Computed values

rammelsbergite (nickel diarsenide), (010)-oriented surface, 11.5 Å thin film
functional: PET-OMat-S (machine-learned potential)
surface energy γ: 0.91 J/m^2

trigonal ordered SnSTe₀.₅Se₀.₅ (P3m1), Sn_Te× center (site 2 of 2), 36-atom supercell, elemental reference states
functional: PBE+D3(BJ)
E_f: -0.34 eV

rhombohedral silver tin diselenide (R3̄m), Va_Sn× center, 28-atom supercell, elemental reference states
functional: DFT-PBE
E_f: 1.49 eV

tetragonal IrPd₂NiGe₂(001) (P4̄m2), 6.4 Å thin film
functional: DFT-PBE
surface energy γ: 1.16 J/m^2

rhombohedral Al₄HfZrC₅ (R3m), Va_C× center (site 5 of 5), 33-atom supercell, elemental reference states
functional: DFT-PBEsol
remark: doubtful: it includes the strain energy of another functional's geometry
E_f: 0.19 eV

trigonal HfZr₂CN₂ (P3m1), vanadium replacing Zr (next to 6 N), 1 of 8 replaced
functional: DFT-PBEsol
remark: doubtful: the run may have ended in a false, metastable or unconverged electronic or spin state
average DOS within approximately ±0.4 eV of the Fermi level: 0.333 states/eV per atom
total magnetic moment per cell: 0.000 μB
largest local spin magnetic moment μ_spin: 0.000 μB

monoclinic ordered Mg₀.₇₅Cd₀.₂₅O (C2/m)
functional: DFT-PBE
volume per atom: 10.7 Å³/atom

GaCo, (110) surface slab, ~12 Å thick, outermost Ga replaced by Hf
functional: DFT-PBE
average nearest-neighbour interatomic distance: 2.475 Å
distance from a substituted site to the nearest host atom in the film: 2.530 Å

Au3Ag3In2 (P2), neutral Ag vacancy (site 1 of 3), 32-atom cell, from the pure elements
functional: PET-MAD-S 1.6 (machine-learned potential)
E_f: 0.35 eV

TaMoSSe3 (P3m1), neutral Se vacancy (site 1 of 3), 24-atom cell
functional: PBE+D3(BJ)
average DOS within approximately ±0.4 eV of the Fermi level: 0.459 states/eV per atom

rhombohedral CuInSSe (R3m), Sn_In center, 1 of 7 replaced
functional: DFT-PBE
a: 4.018 Å
unit-cell parameter c: 20.37 Å
average of the 4 shortest interatomic distances from the doping site: 2.824 Å
relative variation of the volume per atom: 1.008 %

Zr₂Ag, (001) surface slab, ~12 Å thick
functional: optB86b-vdW
theoretical band gap Eg: 0.00 eV

orthorhombic NiCu₂(001) (Immm), 11.2 Å thin film
functional: PW91
remark: doubtful
average DOS within approximately ±0.2 eV of the Fermi level: 0.656 states/eV per atom

Sn2GeSi5 (R3m), Al substituting for Si (next to 4 Si), 1 in 20
functional: DFT-r2SCAN
a: 4.072 Å
unit-cell parameter c: 40.12 Å
average of the 4 shortest interatomic distances from the doping site: 2.464 Å
relative variation of the volume per atom: 0.613 %

wurtzite boron phosphide(112̄0) (P6₃mc), 7.9 Å thin film
functional: DFT (LDA)
electron affinity χ: 4.84 eV

orthorhombic LiSi₂N₃ (Cmc2₁)
functional: DFT (LDA)
formation energy: -1.49 eV per atom

monoclinic ordered Hf₀.₅Ti₀.₅Si(010) (P2₁/m), 5.6 Å thin film
functional: DFT-PBE
average DOS within approximately ±0.2 eV of the Fermi level: 0.516 states/eV per atom

rhombohedral ordered LiTa₀.₅Nb₀.₅O₃ (R3̄)
functional: MACE-MPA-0+D3(BJ) (machine-learned potential)
remark: without LO-TO splitting
highest optical phonon frequency at Γ: 899 cm-1

monoclinic W₂MoN₃ (Cm)
functional: PET-MAD-S 1.6 (machine-learned potential)
remark: without LO-TO splitting
highest optical phonon frequency at Γ: 524 cm-1

hexagonal HfMoN₂(112̄0) (P6̄m2), 5.4 Å thin film
functional: DFT-PBEsol
surface energy γ: 1.18 J/m^2

WVSe₄, atomically thin sheet
functional: DFT-PBEsol
average nearest-neighbour interatomic distance: 2.485 Å
vertical distance between the top and bottom atoms: 3.261 Å
a: 3.262 Å
cell parameter along the b axis: 5.689 Å
mean nearest-neighbour (NN) distance of selenium for a coordination number of 3: 2.496 Å

ordered In₀.₅Al₀.₅N, (010) surface slab, ~12 Å thick, indexed on the ordered crystal's axes
functional: DFT-PBE
valence band maximum below the vacuum level: 5.14 eV

rhombohedral MgAl(101̄0) (R3̄m), 4.4 Å thin film
functional: DFT (LDA)
remark: doubtful: it includes the strain energy of another functional's geometry
surface energy γ: 1.00 J/m^2

tetragonal In₃P₂As (I4̄m2)
functional: MACE-MPA-0 (machine-learned potential)
volume per atom: 27.6 Å³/atom

hexagonal ZrMoN₂ (P6̄m2), Mo_Zr× center, 32-atom supercell
functional: DFT-PBEsol
average outward displacement of the defect's nearest neighbors: -0.085 Å
largest displacement of a host atom: 0.245 Å

beta-silicon nitride(0001), 7.3 Å thin film
functional: PBE+D3
valence band maximum below the vacuum level: 5.87 eV

CaPd2Ge2 (I4/mmm), (100) surface, 6.4 Å film
functional: DFT-r2SCAN
workfunction: 3.93 eV

monoclinic LuGaO₃ (C2/m)
functional: MACE-MPA-0 (machine-learned potential)
B0: 132 GPa

monoclinic ordered In₀.₂₅Al₀.₇₅As(010) (Cm), 8.2 Å thin film
functional: HSE06@PBE
theoretical min. direct gap: 2.160 eV

monoclinic Ta₃Zr₂NbN₃ (Cm)
functional: MACE-MPA-0 (machine-learned potential)
formation energy: -1.01 eV per atom

orthorhombic PdNiGe₂ (Pmn2₁)
functional: PET-OMat-S (machine-learned potential)
remark: without LO-TO splitting
highest optical phonon frequency at Γ: 254 cm-1

monoclinic GeSi₃C (Cm)
functional: DFT-PBEsol
volume per atom: 16.1 Å³/atom